WC run on AlB3P4 (P-43m, cubic) (remark: doubtful: it includes the strain energy of another functional's geometry) finished: energy relative to the composition-weighted average of BP and AlP in their F-43m forms = 258.1 meV/atom